First-principles data

r²SCAN run on Ba5Mg4Ga(101) (space group P4/mmm), 8.1 Å slab finished: work function = 2.67 eV
HSE06 run on SrIn6Ga2 (space group P4/mmm), Tl substituting for Ga, 1 in 8 finished: density of states within about 0.4 eV of the Fermi level = 0.381 states/eV per atom
r²SCAN run on WMoRh2 (space group Pmm2) finished: lattice constant a = 2.739 Å, lattice constant b = 4.415 Å, lattice constant c = 4.813 Å
r²SCAN run on Pt12Sn3Pb (space group Im-3m) finished: density = 18.19 g/cm³, mean distance to the nearest neighbour = 2.836 Å, lattice constant a = 8.094 Å, mean distance from Sn to its 12 nearest neighbours = 2.852 Å, mean distance from Pb to its 12 nearest neighbours = 2.891 Å